Simulation summary

[HSE06] CrIr5, (10-10) surface slab, about 12 Å thick ({11-20} on the underlying hexagonal axes), with Rh for the outermost Ir: calculated band gap = 0.00 eV
[PBEsol] monoclinic TlIn2N3O6 (C2) (remark: doubtful: the cell and its end members may not have kept one structure): formation energy referenced to the P3121 phases of TlNO2 and InNO2 = 0.731 meV atom⁻¹
[optPBE-vdW] orthorhombic ordered AgSn0.5Ge0.5Te2 (Fmm2): density of states N(E) averaged over approximately E_F ± 0.4 eV = 0.210 states/eV per atom
[GW (G₀W₀@PBE)] triclinic CsH5P2O8 (P-1): calculated largest E_g near the Fermi energy = 8.495 eV, calculated electronic gap between occupied and empty levels = 8.495 eV